Relaxed structures from a DFT study of the reaction Ca* + TiF4(g) → [1 Ti in Ca's place, with 2 F adsorbed]* + CaF2(g) at a top Ca atom (originally bonded to 5 O) on bare CaO(100)

They can include metastable forms and reference structures, such as a clean host or a free molecule. Learned potentials proposed many of the starting structures, and made any amorphous part.

A slab (Ca47F2O48Ti), relaxed in r2SCAN+rVV10 with the first 24 atoms held:
98
Lattice="12.1866 0 0 4.6871 11.2492 0 0 0 27.5" pbc="T T F"
O 0 0.001 6.023
Ca 9.844 0.47 6
O 7.499 0.938 6.024
Ca 5.157 1.407 6
O 2.812 1.876 6.024
Ca 12.656 2.345 6
O 10.311 2.813 6.023
Ca 7.969 3.282 6
O 5.623 3.75 6.023
Ca 3.282 4.218 6.001
O 13.123 4.688 6.023
Ca 10.781 5.157 6.001
O 8.436 5.625 6.024
Ca 6.093 6.094 6
O 3.749 6.563 6.024
Ca 13.593 7.032 6
O 11.249 7.5 6.023
Ca 8.906 7.969 6
O 6.562 8.437 6.024
Ca 4.219 8.906 6.001
O 14.061 9.375 6.024
Ca 11.718 9.844 6
O 9.374 10.313 6.023
Ca 7.031 10.781 6
O 5.156 1.399 8.336
O 7.979 3.299 8.346
Ca 5.613 3.742 8.35
O 3.275 4.223 8.336
O 10.77 5.162 8.345
Ca 8.437 5.626 8.322
O 6.113 6.097 8.346
O 8.906 7.957 8.345
O 9.836 0.467 8.358
Ca 7.494 0.934 8.369
Ca 2.811 1.875 8.373
O 12.649 2.343 8.352
Ca 10.313 2.799 8.366
Ca 13.144 4.68 8.363
Ca 3.744 6.559 8.369
O 13.599 7.029 8.358
Ca 11.269 7.513 8.364
Ca 6.549 8.445 8.366
O 4.214 8.9 8.358
Ca 14.065 9.378 8.38
O 11.719 9.851 8.358
Ca 9.375 10.334 8.362
O 7.027 10.776 8.352
Ca 16.866 11.244 8.379
Ca 7.919 3.243 10.722
O 5.649 3.767 10.669
Ca 10.844 5.146 10.689
Ca 6.038 6.064 10.722
Ca 8.92 8.032 10.688
Ca 9.818 0.476 10.8
O 7.492 0.964 10.801
Ca 5.159 1.455 10.793
O 2.79 1.861 10.759
Ca 12.652 2.33 10.766
O 10.3 2.823 10.763
Ca 3.327 4.204 10.793
O 13.104 4.689 10.772
O 8.488 5.66 10.826
O 3.77 6.547 10.801
Ca 13.618 7.025 10.785
O 11.256 7.505 10.751
O 6.567 8.423 10.763
Ca 4.214 8.881 10.8
O 14.055 9.371 10.802
Ca 11.722 9.87 10.785
O 9.367 10.294 10.772
Ca 7.016 10.784 10.766
O 16.861 11.242 10.795
Ti 8.481 5.655 12.706
O 8.152 3.818 12.922
O 6.658 6.058 12.922
O 5.066 1.308 13.035
O 3.155 4.175 13.035
O 10.486 5.262 12.988
O 8.89 7.658 12.988
O 9.797 0.49 13.118
Ca 2.838 1.893 13.13
O 12.585 2.364 13.097
Ca 10.265 2.843 13.131
Ca 13.146 4.648 13.115
O 13.542 6.995 13.124
Ca 11.227 7.486 13.113
Ca 6.571 8.384 13.131
O 4.22 8.857 13.118
O 11.665 9.811 13.124
Ca 9.345 10.348 13.114
O 7.021 10.708 13.097
Ca 14.05 9.368 13.154
Ca 16.861 11.242 13.151
Ca 7.387 0.899 13.349
Ca 3.67 6.476 13.349
Ca 5.79 3.862 13.73
F 6.936 2.353 14.927
F 4.838 5.501 14.927

A slab (Ca47F2O48Ti), relaxed in r2SCAN+rVV10 with the first 24 atoms held:
98
Lattice="12.1866 0 0 4.6871 11.2492 0 0 0 27.5" pbc="T T F"
O 0 0.001 6.023
Ca 9.844 0.47 6
O 7.499 0.938 6.024
Ca 5.157 1.407 6
O 2.812 1.876 6.024
Ca 12.656 2.345 6
O 10.311 2.813 6.023
Ca 7.969 3.282 6
O 5.623 3.75 6.023
Ca 3.282 4.218 6.001
O 13.123 4.688 6.023
Ca 10.781 5.157 6.001
O 8.436 5.625 6.024
Ca 6.093 6.094 6
O 3.749 6.563 6.024
Ca 13.593 7.032 6
O 11.249 7.5 6.023
Ca 8.906 7.969 6
O 6.562 8.437 6.024
Ca 4.219 8.906 6.001
O 14.061 9.375 6.024
Ca 11.718 9.844 6
O 9.374 10.313 6.023
Ca 7.031 10.781 6
O 9.836 0.464 8.332
O 7.966 3.296 8.336
Ca 8.437 5.626 8.325
O 8.908 7.955 8.335
O 7.037 10.787 8.332
Ca 0 0.001 8.37
Ca 7.496 0.921 8.364
O 5.159 1.407 8.357
Ca 2.809 1.875 8.38
O 12.654 2.351 8.353
Ca 10.317 2.795 8.359
Ca 5.614 3.742 8.368
O 3.279 4.231 8.354
Ca 13.13 4.678 8.364
O 10.767 5.159 8.358
O 6.106 6.092 8.358
Ca 3.743 6.573 8.365
O 13.595 7.02 8.354
Ca 11.26 7.508 8.368
Ca 6.556 8.456 8.359
O 4.22 8.9 8.353
Ca 14.065 9.376 8.38
O 11.714 9.844 8.357
Ca 9.379 10.33 8.364
O 10.288 2.814 10.733
Ca 7.964 3.213 10.687
Ca 10.817 5.109 10.726
Ca 6.056 6.142 10.726
Ca 8.91 8.039 10.687
O 6.586 8.437 10.733
O 0 0.002 10.751
Ca 9.839 0.465 10.76
O 7.496 0.945 10.791
Ca 5.167 1.39 10.811
O 2.815 1.909 10.775
Ca 12.616 2.327 10.798
O 5.625 3.768 10.766
Ca 3.293 4.212 10.76
O 13.11 4.685 10.805
O 8.437 5.626 10.821
O 3.764 6.566 10.805
Ca 13.581 7.04 10.759
O 11.249 7.484 10.766
Ca 4.258 8.924 10.798
O 14.059 9.343 10.775
Ca 11.706 9.861 10.81
O 9.378 10.307 10.791
Ca 7.034 10.787 10.759
Ti 8.437 5.626 12.706
O 8.008 3.759 12.867
O 8.866 7.494 12.867
O 9.876 0.359 12.987
O 10.371 5.209 13.021
O 6.503 6.043 13.021
O 6.998 10.892 12.985
Ca 0 0.001 13.134
O 5.193 1.457 13.14
Ca 2.809 1.888 13.133
O 12.62 2.407 13.132
Ca 5.697 3.772 13.129
O 3.313 4.278 13.102
Ca 13.177 4.652 13.132
Ca 3.696 6.6 13.132
O 13.561 6.974 13.102
Ca 11.177 7.479 13.129
O 4.255 8.844 13.132
Ca 14.065 9.363 13.133
O 11.68 9.794 13.139
Ca 7.55 0.851 13.347
Ca 9.322 10.399 13.347
Ca 10.127 2.772 13.357
Ca 6.745 8.48 13.357
F 8.638 2.001 14.872
F 8.229 9.255 14.874

A slab (Ca47F2O48Ti), relaxed in r2SCAN+rVV10 with the first 24 atoms held:
98
Lattice="12.1866 0 0 4.6871 11.2492 0 0 0 27.5" pbc="T T F"
O 0 0.001 6.023
Ca 9.844 0.47 6
O 7.499 0.938 6.024
Ca 5.157 1.407 6
O 2.812 1.876 6.024
Ca 12.656 2.345 6
O 10.311 2.813 6.023
Ca 7.969 3.282 6
O 5.623 3.75 6.023
Ca 3.282 4.218 6.001
O 13.123 4.688 6.023
Ca 10.781 5.157 6.001
O 8.436 5.625 6.024
Ca 6.093 6.094 6
O 3.749 6.563 6.024
Ca 13.593 7.032 6
O 11.249 7.5 6.023
Ca 8.906 7.969 6
O 6.562 8.437 6.024
Ca 4.219 8.906 6.001
O 14.061 9.375 6.024
Ca 11.718 9.844 6
O 9.374 10.313 6.023
Ca 7.031 10.781 6
O 9.846 0.472 8.348
O 7.969 3.292 8.344
O 10.761 5.159 8.343
Ca 8.431 5.621 8.34
O 6.106 6.093 8.33
O 13.596 7.028 8.333
O 4.222 8.91 8.349
Ca 12.189 0.012 8.373
Ca 7.501 0.927 8.372
O 5.154 1.401 8.353
Ca 2.807 1.879 8.374
O 12.657 2.35 8.354
Ca 10.315 2.806 8.365
Ca 5.618 3.742 8.362
O 3.276 4.221 8.355
Ca 13.126 4.684 8.37
Ca 3.745 6.564 8.359
Ca 11.261 7.502 8.358
O 8.905 7.957 8.354
Ca 6.559 8.449 8.361
Ca 14.062 9.38 8.368
O 11.713 9.838 8.352
Ca 9.381 10.318 8.366
O 7.037 10.784 8.355
Ca 7.966 3.275 10.747
Ca 10.776 5.162 10.716
Ca 6.087 6.093 10.699
Ca 13.583 7.022 10.744
Ca 8.934 7.974 10.716
Ca 4.217 8.919 10.748
O 0.008 0.011 10.787
Ca 9.846 0.481 10.764
O 7.495 0.914 10.765
Ca 5.168 1.415 10.758
O 2.819 1.88 10.79
Ca 12.647 2.378 10.8
O 10.31 2.821 10.761
O 5.62 3.747 10.75
Ca 3.281 4.222 10.777
O 13.104 4.697 10.801
O 3.777 6.562 10.755
O 11.244 7.473 10.754
O 6.573 8.452 10.758
O 14.07 9.392 10.76
Ca 11.726 9.797 10.791
O 9.378 10.29 10.802
Ca 7.031 10.789 10.766
O 8.386 5.651 10.884
O 10.213 5.212 12.892
O 6.362 6.057 12.945
O 7.941 3.238 12.985
Ti 8.439 5.786 12.998
O 13.717 7.076 12.976
O 8.814 7.626 13.024
Ca 12.18 0.033 13.139
O 9.843 0.478 13.095
Ca 7.515 0.932 13.117
O 5.167 1.376 13.094
Ca 2.839 1.887 13.137
O 12.66 2.377 13.12
Ca 5.723 3.773 13.146
O 3.35 4.24 13.119
Ca 3.751 6.583 13.085
Ca 6.545 8.434 13.106
O 4.264 8.891 13.088
Ca 14.066 9.361 13.119
O 11.686 9.776 13.131
Ca 9.417 10.365 13.127
O 7.079 10.745 13.106
Ca 10.224 2.873 13.166
Ca 13.241 4.709 13.32
Ca 11.341 7.324 13.36
F 8.26 5.493 14.807
F 12.097 5.805 14.826

A slab (Ca47F2O48Ti), relaxed in r2SCAN+rVV10 with the first 24 atoms held:
98
Lattice="12.1866 0 0 4.6871 11.2492 0 0 0 27.5" pbc="T T F"
O 0 0.001 6.023
Ca 9.844 0.47 6
O 7.499 0.938 6.024
Ca 5.157 1.407 6
O 2.812 1.876 6.024
Ca 12.656 2.345 6
O 10.311 2.813 6.023
Ca 7.969 3.282 6
O 5.623 3.75 6.023
Ca 3.282 4.218 6.001
O 13.123 4.688 6.023
Ca 10.781 5.157 6.001
O 8.436 5.625 6.024
Ca 6.093 6.094 6
O 3.749 6.563 6.024
Ca 13.593 7.032 6
O 11.249 7.5 6.023
Ca 8.906 7.969 6
O 6.562 8.437 6.024
Ca 4.219 8.906 6.001
O 14.061 9.375 6.024
Ca 11.718 9.844 6
O 9.374 10.313 6.023
Ca 7.031 10.781 6
O 5.158 1.402 8.333
O 12.653 2.343 8.348
O 7.975 3.301 8.343
O 10.771 5.161 8.344
Ca 8.443 5.629 8.341
O 8.901 7.957 8.331
O 7.026 10.779 8.349
Ca 12.176 0.003 8.373
O 9.838 0.47 8.354
Ca 7.503 0.935 8.37
Ca 2.808 1.877 8.367
Ca 10.317 2.808 8.365
Ca 5.62 3.74 8.358
O 3.289 4.221 8.352
Ca 13.133 4.682 8.372
O 6.104 6.09 8.354
Ca 3.742 6.559 8.366
O 13.599 7.031 8.353
Ca 11.259 7.504 8.363
Ca 6.553 8.445 8.361
O 4.214 8.902 8.355
Ca 14.06 9.381 8.374
O 11.719 9.849 8.355
Ca 9.375 10.317 8.359
Ca 5.169 1.412 10.743
Ca 7.966 3.289 10.717
Ca 10.789 5.155 10.749
Ca 6.076 6.07 10.714
Ca 8.909 7.973 10.7
Ca 7.02 10.787 10.748
Ca 9.816 0.491 10.801
O 7.5 0.961 10.801
O 2.794 1.874 10.759
Ca 12.644 2.346 10.764
O 10.305 2.818 10.762
O 5.651 3.744 10.753
Ca 3.322 4.194 10.79
O 13.15 4.682 10.764
O 3.77 6.551 10.802
Ca 13.581 7.023 10.759
O 11.254 7.503 10.752
O 6.545 8.433 10.758
Ca 4.211 8.909 10.766
O 14.056 9.37 10.79
Ca 11.716 9.844 10.777
O 9.365 10.286 10.756
O 16.862 11.247 10.787
O 8.43 5.683 10.886
O 8.135 3.828 12.893
O 8.835 7.701 12.946
O 5.068 1.31 12.975
O 10.846 5.162 12.986
Ti 8.279 5.688 12.998
O 6.439 6.048 13.025
Ca 12.159 0.02 13.139
O 9.812 0.478 13.12
Ca 2.823 1.865 13.118
O 12.649 2.346 13.095
O 3.358 4.221 13.131
Ca 13.127 4.671 13.117
Ca 3.689 6.543 13.127
O 13.62 7.01 13.094
Ca 11.192 7.414 13.147
Ca 6.571 8.455 13.105
O 4.234 8.849 13.106
Ca 14.042 9.354 13.137
O 11.672 9.788 13.119
Ca 9.357 10.322 13.086
O 7.029 10.733 13.088
Ca 10.292 2.92 13.167
Ca 7.437 0.839 13.319
Ca 5.749 3.595 13.36
F 6.861 2.314 14.827
F 8.625 5.735 14.806
